## delta′-SrSiO3 (P21/c)
r2SCAN + spin-orbit coupling results
spin splitting ΔEVB: 0.00 meV
valence-band spin-splitting constant: 0.00 eV Å
conduction-band spin splitting: 0.00 meV
spin-splitting parameter α of the conduction band: 0.00 eV Å

## RbGeCl5 (Imm2)
r2SCAN + spin-orbit coupling results
spin splitting ΔEVB: 0.00 meV
conduction-band spin splitting: 0.00 meV

## C18H20N2O14S2 (P-1, no. 2)
r2SCAN + spin-orbit coupling results
spin splitting ΔEVB: 0.00 meV
valence-band spin-splitting constant: 0.00 eV Å
conduction-band spin splitting: 0.00 meV
spin-splitting parameter α of the conduction band: 0.00 eV Å

## Np1 O4 Rb1 (P21/c, no. 14)
r2SCAN + spin-orbit coupling results
spin splitting ΔEVB: 0.00 meV
valence-band spin-splitting constant: 0.00 eV Å
conduction-band spin splitting: 0.00 meV
spin-splitting parameter α of the conduction band: 0.00 eV Å

## Ca(OH)Cl (P3m1)
r2SCAN + spin-orbit coupling results
spin splitting ΔEVB: 0.00 meV
conduction-band spin splitting: 0.00 meV

## Ba3 La2 N6 U1 (C2/m, no. 12)
r2SCAN + spin-orbit coupling results
spin splitting ΔEVB: 0.00 meV
valence-band spin-splitting constant: 0.00 eV Å
conduction-band spin splitting: 0.00 meV
spin-splitting parameter α of the conduction band: 0.00 eV Å

## Ag3AsS4 (Pmn21)
r2SCAN + spin-orbit coupling results
spin splitting ΔEVB: 8 meV
valence-band spin-splitting constant: 0.18 eV Å
conduction-band spin splitting: 0.00 meV

## LiAg4Cl5 (P3m1)
r2SCAN + spin-orbit coupling results
spin splitting ΔEVB: 21 meV
valence-band spin-splitting constant: 0.26 eV Å
conduction-band spin splitting: 0.00 meV

## B14 Cl2 Li10 O25 (F23, no. 196)
r2SCAN + spin-orbit coupling results
spin splitting ΔEVB: 2 meV
conduction-band spin splitting: 0.00 meV

## C9H10N4O (P-1, no. 2)
r2SCAN + spin-orbit coupling results
spin splitting ΔEVB: 0.00 meV
valence-band spin-splitting constant: 0.00 eV Å
conduction-band spin splitting: 0.00 meV
spin-splitting parameter α of the conduction band: 0.00 eV Å

## Hf2 S6 Ti1 (C2/m, no. 12)
r2SCAN + spin-orbit coupling results
spin splitting ΔEVB: 0.00 meV
valence-band spin-splitting constant: 0.00 eV Å
conduction-band spin splitting: 0.00 meV
spin-splitting parameter α of the conduction band: 0.00 eV Å

## Ba1 Cl3 Li1 (Pm-3m, no. 221)
r2SCAN + spin-orbit coupling results
spin splitting ΔEVB: 0.00 meV
valence-band spin-splitting constant: 0.00 eV Å
conduction-band spin splitting: 0.00 meV
spin-splitting parameter α of the conduction band: 0.00 eV Å

## K3As (potassium arsenide) (P63/mmc, no. 194)
r2SCAN + spin-orbit coupling results
spin splitting ΔEVB: 0.00 meV
valence-band spin-splitting constant: 0.00 eV Å
conduction-band spin splitting: 0.00 meV
spin-splitting parameter α of the conduction band: 0.00 eV Å

## O6 Pb1 Sb1 Ta1 (P-31c, no. 163)
r2SCAN + spin-orbit coupling results
spin splitting ΔEVB: 0.00 meV
valence-band spin-splitting constant: 0.00 eV Å
conduction-band spin splitting: 0.00 meV
spin-splitting parameter α of the conduction band: 0.00 eV Å

## Ba2 Br6 Pd1 (P21/c, no. 14)
r2SCAN + spin-orbit coupling results
spin splitting ΔEVB: 0.00 meV
valence-band spin-splitting constant: 0.00 eV Å
conduction-band spin splitting: 0.00 meV
spin-splitting parameter α of the conduction band: 0.00 eV Å

## InGaS3 (P1)
r2SCAN + spin-orbit coupling results
spin splitting ΔEVB: 0.00 meV
conduction-band spin splitting: 0.00 meV

## AgH4F5 (I41/a)
r2SCAN + spin-orbit coupling results
spin splitting ΔEVB: 0.00 meV
valence-band spin-splitting constant: 0.00 eV Å
conduction-band spin splitting: 0.00 meV
spin-splitting parameter α of the conduction band: 0.00 eV Å

## C12H14N2O (P-1, no. 2)
r2SCAN + spin-orbit coupling results
spin splitting ΔEVB: 0.00 meV
valence-band spin-splitting constant: 0.00 eV Å
conduction-band spin splitting: 0.00 meV
spin-splitting parameter α of the conduction band: 0.00 eV Å

## As1 Ce1 Na1 O5 (C2/c, no. 15)
r2SCAN + spin-orbit coupling results
spin splitting ΔEVB: 0.00 meV
valence-band spin-splitting constant: 0.00 eV Å
conduction-band spin splitting: 0.00 meV
spin-splitting parameter α of the conduction band: 0.00 eV Å

## As1 Li2 S4 Sb1 (Imma, no. 74)
r2SCAN + spin-orbit coupling results
spin splitting ΔEVB: 0.00 meV
valence-band spin-splitting constant: 0.00 eV Å
conduction-band spin splitting: 0.00 meV
spin-splitting parameter α of the conduction band: 0.00 eV Å

## As3 Fe2 P1 (Pm, no. 6)
r2SCAN + spin-orbit coupling results
spin splitting ΔEVB: 19 meV
conduction-band spin splitting: 8 meV

## Ag1 Ir1 S2 (R-3m, no. 166)
r2SCAN + spin-orbit coupling results
spin splitting ΔEVB: 0.00 meV
valence-band spin-splitting constant: 0.00 eV Å
conduction-band spin splitting: 0.00 meV
spin-splitting parameter α of the conduction band: 0.00 eV Å

## K2Mg(NH2)4 (P21/c)
r2SCAN + spin-orbit coupling results
spin splitting ΔEVB: 0.00 meV
valence-band spin-splitting constant: 0.00 eV Å
conduction-band spin splitting: 0.00 meV
spin-splitting parameter α of the conduction band: 0.00 eV Å

## crawfordite (Na3Sr(CO3)(PO4))
r2SCAN + spin-orbit coupling results
spin splitting ΔEVB: 0.00 meV
conduction-band spin splitting: 0.00 meV